Simulation summary

Task: estimate the r2SCAN+rVV10 result for NH2 on pristine cubic (bixbyite) In2O3(111) (adsorbed without dissociation, 0.56/nm²) (remark: a self-trapped state could be lower; the gap nearly closes, so it's sensitive to the cell and method; a bond of the surface opens).
Answer: shortest bond from adsorbate N to surface In 2.26 Å, shortest bond from adsorbate N to surface O 1.43 Å and largest change in N-H bond length on adsorption -0.007 Å